Calculations on Y_Al-V_Al pair in cubic Al2Y (space group Fd-3m, #227) with RPBE + transition-state theory with r2SCAN vibrations (remark: the same calculation in r2SCAN missed its lab check on diffusion in compounds) yield a log10(D_defect / cm² s⁻¹) at 300 °C of -14.1.
Calculations on the Ta(NH2)Cl5*-to-Ta(HCl)(NH)Cl4* step on an ε-TaN(10-11) slab terminated by N atoms with optB88-vdW//rev-vdW-DF2 (remark: this method puts whole depositions too far uphill) yield a reaction energy at infinite separation of the adsorbed species of 0.53 eV.
With r2SCAN, we obtain for Ti in an interstitial position in t-HfO2 a titanium Bader net charge at a total defect charge of +4 of 2.27 e, a titanium Bader net charge at a total defect charge of +3 of 1.94 e, a titanium Bader net charge at a total defect charge of +2 of 1.60 e, a titanium Bader net charge at a total defect charge of +1 of 1.37 e and a titanium Bader net charge at a total defect charge of 0 of 1.16 e.
Calculations on Te on Si's site at the intrinsic stacking fault on (111) in Si (space group Fd-3m) (charge 0) with r2SCAN (VASP) yield a relaxation volume Ω_rel in the bulk-like region distant from the fault of 10.7 Å^3.
Calculations on a Cl atom (bonded to 3 Ru of the surface) of the adsorbed product of the step MoOCl4 → MoOCl3* + Cl* on clean Ru(0001) (surface coverage 0.99 nm⁻²) with r2SCAN ΔSCF on r2SCAN+rVV10 geometries (remark: its lab check passed, but had no case like this; the product may have lower forms) yield a Cl 2p3/2 core-level binding energy relative to E_F (calibrated against one experimental peak) of 198.81 eV.
Calculations on the reaction [Ge(OH)6]²⁻ + C4H6O6 ⇌ [Ge(C4H3O6)(OH)3]²⁻ + 3 H2O in aqueous solution (ligand, in any protonation state: L-tartrate) with ωB97M-V/SMD//B3LYP-D4 with no outer waters (remark: not checked against measurements, and ωB97M-V/SMD's mean absolute error on binding constants is 8.1 log units) yield a log K at 25 °C of 28.7 and a standard Gibbs free energy of reaction at 25 °C of -163.8 kJ mol⁻¹.
With ωB97M-V/SMD//B3LYP-D4, we obtain for the aqueous cleavage of the Al-O bond of [Al(OH)3-OSi(OH)3]⁻ (a cluster model of a silicate of Al) by H2O2 (keeping its O-O bond) (pathway with the entering group first bound to the metal, at 1 M etchant with 3 more explicit waters) (remark: this method missed its lab check; the metal has fewer neighbors than in many solids, so may react far more easily than its film; the metal may hold too few waters; ωB97M-V's barriers on metals are below measured ones; forms with a further bridge, which can be much lower, were left out) a gas-phase ΔE_el part of the activation Gibbs energy at 25 °C of 133.1 kJ mol⁻¹, a continuum solvation contribution to ΔG‡ at 25 °C of -58.1 kJ mol⁻¹, a zero-point vibrational energy (ZPVE) contribution to the Gibbs energy of activation at 25 °C of -10.1 kJ mol⁻¹, a thermal enthalpy correction to ΔG‡ (excluding ZPE) at 25 °C of -6.8 kJ mol⁻¹ and an activation entropy term −TΔS‡ at 25 °C of 15.1 kJ mol⁻¹.
With HSE06, we obtain for Cl on C's site in 4H-SiC (space group P63mc) (4H polytype, charge +2, spin 1/2, on the hexagonal site of C, about Cs symmetry, nucleus: C with 4 Si at 1.83 to 1.90 Å, 1.83 Å from the atom with the most spin, mean of 2 alike) an isotropic ¹³C hyperfine coupling constant of 15.1 MHz, a ¹³C anisotropic hyperfine parameter b (A∥ = a + 2b) of 2.32 MHz, a local spin population from Voronoi analysis of 0.027 electrons, a PAW-sphere s spin population of the atom of 0.002 electrons and an atomic p spin population ρ_p (PAW sphere) of 0.005 electrons.
Calculations on wurtzite-structure AlN containing 8.33 at.% calcium and 8.33 at.% silicon relative to total cations (0 GPa, Al40Ca4Si4N48 quasirandom supercell, single configuration) with r2SCAN+rVV10 yield a mean in-plane Born effective charge of Al (plane normal to c) of 2.55 e, an average Born effective charge of Al along the c axis of 2.69 e, a mean in-plane Born effective charge of Ca (plane normal to c) of 2.16 e, an average Born effective charge of Ca along the c axis of 2.22 e, a mean in-plane Born effective charge of Si (plane normal to c) of 3.10 e and an average Born effective charge of Si along the c axis of 3.31 e.
Calculations on O_i point defect near the interface of a-HfO2 on a-InGaZnO4 (0.5 Å into the amorphous HfO2 from interface 1, bonded to 1 O + 1 Zn at charge +2, bonded to 1 Hf + 1 In + 1 Zn at charge -2) with HSE06 (remark: one site in one model; a broken-symmetry spin state; its depth differs with its charge; this method missed its lab check) yield an effective correlation energy U_eff at charge state +1 of 0.62 eV.
With r2SCAN + T-matrix and Boltzmann transport, we obtain for P on the N site in AlN (with 1 × 10²⁰ cm⁻³ of charge-neutral defects) (remark: this method missed its lab check) a lattice thermal conductivity perpendicular to the c axis at 300 K of 191 W/mK and a lattice contribution to the thermal conductivity in the c direction at 300 K of 182 W/mK.
With r2SCAN, we obtain for a Si-site vacancy in fluorite-type CoSi2 (space group Fm-3m, #225) (remark: not checked against measurements) a triply degenerate eigenvalue of the elastic dipole tensor (> 0 for dilatation of the crystal) of -5.9 eV.
Calculations on the aqueous-phase hydrolysis of the In-P linkage by water in the In(OH)2(H2O)-PH2 cluster representing InP (pure-water hydrolysis, 4 explicit water molecules added) with ωB97M-V/SMD//B3LYP-D4 (remark: this method missed its lab check; no saddle was found, so a constrained structure stands in for it; includes the metal's uptake of water; the metal may hold too few waters) yield a free energy of the second transition state (In–P bond breaking) relative to the isolated reactants at 25 °C of 106.8 kJ mol⁻¹.
Calculations on Hf(cyclo[CCHCHCHCH]) adsorbed on Si-terminated HfSi(210) (axes b < c < a) with rev-vdW-DF2 (remark: this method missed its lab check) yield a formation energy w.r.t. Hf(s) + CH4(g) + H2(g) of 4.94 eV.
Calculations on the reaction MoOF3* + H2 → MoHF3(OH)* on β-Si3N4(0001) with 6.0 OH and 6.0 NH per nm², carrying the product of O-H* + MoOF4 → O-MoOF3* + HF (slab cell with a surface area of 1.50 nm²) with optB88-vdW//r2SCAN+rVV10 (remark: not checked against measurements; the precursor's own reaction is doubtful; the slab has a lower form) yield an activation barrier from the adsorbed state of 2.23 eV, an apparent activation energy relative to the separated reactants of 2.11 eV and a reaction energy from the separated reactants to the adsorbed products, with the surface annealed of 1.12 eV.
With r2SCAN-D4//ωB97X-D3(BJ), we obtain for the gas-phase dissociation ZrCpH → ZrH + Cp (remark: not checked against measurements; a ground state's spin is unsure) a bond cleavage energy at 0 K of 4.46 eV.
With ωB97M-V/SMD//B3LYP-D4 with no outer waters, we obtain for the aqueous conversion of [Zr(C2O4)(H2O)6]²⁺ (dodecahedral, singlet, ligand bound by 2 carboxyl O) to [Zr(C2HO4)(OH)(H2O)4]²⁺ (pentagonal bipyramidal, singlet, ligand bound by 2 carboxyl O, protonated at carboxyl O) (balanced by liquid water; ligand, in any protonation state: oxalate) (remark: not checked against measurements) a standard free energy change ΔG° at 25 °C of 25.1 kJ mol⁻¹.
With r2SCAN+rVV10, we obtain for polar orthorhombic ZrO2 (space group Pca2₁) (-1% biaxial strain in the (001) plane of the film) a volume per cation of 33.44 Å^3, an average polar anion displacement relative to the fluorite structure of 0.297 Å and an average biaxial film stress σ_f (compressive negative) of -4.8 GPa.
With DD-PBE0 on HSE06 geometries, we obtain for a vacancy of O next to a vacancy of Sn in rutile SnO2 (space group P42/mnm) (charge -1, spin 1/2, about C1 symmetry, nucleus: Sn with 6 O at 1.97 to 2.10 Å, 5.04 Å from the atom with the most spin) (remark: the isotropic part lacks core polarization) an isotropic ¹¹⁹Sn hyperfine coupling constant A_iso of 11.9 MHz and an axial component b of the tin-119 hyperfine tensor (A∥ = A_iso + 2b) of -0.86 MHz.
With r2SCAN+rVV10, we obtain for a C atom (bonded to 3 H and C; one of 4 alike) of intact adsorbed SiH3(NiPr2) on clean (100)-oriented TiN surface (surface coverage 0.86 nm⁻²) a r(C-H) of 1.09 Å, a carbon–carbon bond length of 1.53 Å and a z coordinate relative to the highest non-hydrogen atom of the slab without adsorbate of 4.4 Å.
With r2SCAN+rVV10//rev-vdW-DF2, we obtain for the reaction ScCp3* + H* → ScCp2* + CpH* on Al/Sc-terminated Al3Sc(111) (remark: this method puts whole depositions too far uphill) a reaction energy at infinite separation of the adsorbed species of 0.03 eV.
With ωB97M-V/SMD//B3LYP-D4, we obtain for the first transition state in the aqueous cleavage of the Si-Si bond of Si(OSiH3)(SiH3)2-SiH3 (a cluster model of silicon under its native oxide) by water (3 further explicit waters, in pure water, associative path; at this point: Si-O forms and 2 H transfers) a Si–Si(leaving group) Wiberg bond index of 0.95, a net atomic charge of the silicon centre from intrinsic atomic orbitals of 0.55 e, a partial charge on the leaving silicon from intrinsic atomic orbital analysis of 0.35 e and a WBI(Si–O, forming) of 0.35.
With r2SCAN, we obtain for Co on C's site in TaC (space group Fm-3m) (remark: not checked against measurements) an E_sol(Co), μ_Co = E_bulk(Co), μ_C = E(diamond) of 3.20 eV.
With HSE06 on r2SCAN geometries, we obtain for an In atom (bonded to 6 O at 2.10 to 2.28 Å) in amorphous In2O3 (defect-free, quenched sample 3) (remark: such values missed their lab check, which had only other elements; a learned potential made the glass) a C_Q (e²qQ/h) of ¹¹⁵In of -149 MHz.